Sr substituting for Na in NaAg3ZrSe4 (P-43m, no. 215) (1 in 4) was studied in HSE06 (remark: doubtful: it includes the strain energy of another functional's geometry), where its substitution energy equals -0.08 eV. Within vdW-DF, O substituting for N (next to 4 Hf and 2 W) in HfW3N2 (P4mm) (1 in 8) (remark: doubtful: it includes the strain energy of another functional's geometry) is found to have a substitution energy of -1.27 eV. P substituting for N (next to 3 Sc and 3 Ti) in Sc2Ti2N3 (P-1, no. 2) (1 in 15) was studied in r²SCAN, where its substitution energy equals 3.16 eV. Be substituting for B in In3BN4 (P-43m, no. 215) (1 in 8) was studied in HSE06 (remark: doubtful: it includes the strain energy of another functional's geometry), where its substitution energy equals 0.64 eV. Within r²SCAN, Au substituting for vanadium in V2GaC MAX phase (1 in 16) is found to have a substitution energy of 3.71 eV. Within r²SCAN, Zn substituting for Si (next to 6 Hf and 2 Si) in HfSi2 (C2/c) (1 in 20) is found to have a substitution energy of 0.03 eV. Within r2SCAN+rVV10, S substituting for O (next to 1 W) in wolframite-type magnesium wolframate (P2/c, no. 13) (1 in 16) (remark: doubtful: it includes the strain energy of another functional's geometry) is found to have a substitution energy of 4.66 eV. Ge substituting for Al (next to 3 Ni and 3 Pd) in Zr2PdNi3Al2 (P3m1, no. 156) (1 in 8) was studied in r²SCAN, where its substitution energy equals 0.07 eV. Mn substituting for Si in orthorhombic silicon(IV) selenide (1 in 12) was studied in r2SCAN+D3(BJ), where its substitution energy equals 0.54 eV. Cu substituting for Zn (site 2 of 2) in Cd2ZnTe3 (P1, no. 1) (1 in 4) was studied in LDA (remark: doubtful: it includes the strain energy of another functional's geometry), where its substitution energy equals 1.10 eV. Within PBEsol, Li substituting for Zn in Gd2ZnO4 (C2/m, no. 12) (1 in 4) is found to have a substitution energy of 0.34 eV. Pb substituting for In (site 2 of 3) in tetragonal diindium trisulfide (1 in 16) was studied in r²SCAN, where its substitution energy equals 1.52 eV. Ti substituting for Ta in AlB2-type TaB2 (P6/mmm) (1 in 8) was studied in TM, where its substitution energy equals -1.47 eV. Within PBEsol, Zn substituting for Cu in TiCo4Cu (F-43m, no. 216) (1 in 4) is found to have a substitution energy of -0.55 eV. Within AM05, Fe substituting for Ga in InGaZnO4 (indium gallium zinc oxide) (R3m, no. 160) (1 in 7) (remark: doubtful: it includes the strain energy of another functional's geometry) is found to have a substitution energy of 2.08 eV. Within r²SCAN, F substituting for S in NbS (P3m1) (1 in 18) is found to have a substitution energy of -0.02 eV. Within r²SCAN, Mg substituting for Mn (site 2 of 2) in CaMn2SnO6 (R3) (1 in 8) is found to have a substitution energy of -1.86 eV. Y substituting for La in Ca3LaPd4 (P4/mmm, no. 123) (1 in 4) was studied in HSE06, where its substitution energy equals -0.30 eV. Al substituting for Cd in Cs2Cd2AsBi (P4mm, no. 99) (1 in 8) was studied in HSE06 (remark: doubtful: it includes the strain energy of another functional's geometry), where its substitution energy equals 0.39 eV. Ni substituting for Ru in Hf2MoRu (P4/mmm, no. 123) (1 in 8) was studied in r²SCAN, where its substitution energy equals 0.80 eV. W substituting for Ir (site 1 of 2) in TaIr (Pmma, no. 51) (1 in 12) was studied in MS-PBEl (remark: doubtful: it includes the strain energy of another functional's geometry), where its substitution energy equals 1.92 eV. C substituting for O (site 3 of 3) in SrTa4O11 (P6_322, no. 182) (1 in 22) was studied in PBEsol, where its substitution energy equals 8.81 eV. Within r²SCAN, Nb substituting for Hf (site 1 of 3) in Hf5RuZn4 (P4/mmm, no. 123) (1 in 20) (remark: doubtful) is found to have a substitution energy of 0.53 eV. Cl substituting for Se in Co2AuSe4 (I4_1/amd, no. 141) (1 in 16) was studied in r²SCAN, where its substitution energy equals -0.22 eV.